{"compound": "Cd5OTe4", "space_group": "I-4m2", "system": "under 2 GPa", "method": "r2SCAN0", "calculated smallest direct gap [eV]": 2.321}
{"compound": "TlY2RbSe4", "space_group": "P-6m2", "method": "r2SCANh", "calculated smallest direct gap [eV]": 3.561}
{"compound": "ordered Si0.3Ge0.7", "space_group": "I-4m2", "system": "ε_[100] = +2.4%, uniaxial", "method": "HSE06 hybrid DFT", "calculated smallest direct gap [eV]": 0.684, "energy relative to the unstrained cell [meV/atom]": 5.316, "uniaxial stress, positive in tension [GPa]": 3.409}
{"compound": "CsHI2", "space_group": "I4/mcm", "system": "ε_[100] = -1%, uniaxial", "method": "r2SCAN+SOC", "calculated smallest direct gap [eV]": 3.988}
{"compound": "B8P6SbAs", "space_group": "Amm2", "method": "GGA-PBEsol", "calculated smallest direct gap [eV]": 1.063}
{"compound": "ordered Zn0.5Cd0.5Se2", "space_group": "P21/c", "system": "strained +6.75% in shear between [001] and [010]", "method": "TASK", "calculated smallest direct gap [eV]": 1.777}
{"compound": "lime (CaO)", "system": "+2.4% [110] uniaxial strain, lateral dimensions fixed", "expt.": "unstrained CaO (NaCl type, Fm-3m): smallest direct gap = 6.88 eV (single crystal, 2 K, direct gap at X point)", "method": "PBE0", "calculated smallest direct gap [eV]": 6.408}
{"compound": "BiIrSe", "space_group": "P213", "method": "HSE06 hybrid DFT", "calculated smallest direct gap [eV]": 1.656}